First-principles data

formula, case, method, remark, ¹⁷O quadrupole coupling C_Q (eQV_zz/h) [MHz]
low-density a-InGaZnO4 (ρ = 5.24 g/cm³), "O atom (bonded to 3 In and 1 Ga; 2.35 Å from the defect) at an O vacancy (charge +2; the missing O was bonded to 1 In and 2 Ga; nearest metals Ga at 1.9 Å, Ga at 2.2 Å, In at 2.7 Å, Ga at 3.2 Å and Zn at 3.5 Å)", HSE06 on r2SCAN geometries, such values missed their lab check; a learned potential made the glass, 3.55